r2SCAN + SOC run on Ba3In2(PO4)4 [P21/c], electrons finished: 600 K Seebeck coefficient when doped to 1e+18 carriers per cubic centimeter = -499 μV/K, 600 K Seebeck coefficient when doped to 1e+19 carriers per cubic centimeter = -303 μV/K, 600 K Seebeck coefficient when doped to 1e+20 carriers per cubic centimeter = -129 μV/K
r2SCAN+rVV10 run on MgHg3S4 [P-43m] finished: average self-force constant of Mg = 108 N/m, average self-force constant of Hg = 70 N/m, average self-force constant of S = 119 N/m